| compound | system | method | remark | QTAIM charge of the reacting Si atom in the transition state [e] |
|---|---|---|---|---|
| (10-10) face of α-quartz SiO₂ carrying 7.6 vicinal silanol groups per nm² | etch step (*O)2Si(OH)2 + H2O(g) → (*O)Si(OH)3 + *OH (H2O breaking the Si-O back bond, with a neighbouring group of the surface as the proton's relay; once the site has reacted with 1 H2O), 1.31 nm² surface cell | r2SCAN+rVV10 | charges from the smooth valence density | 3.24 |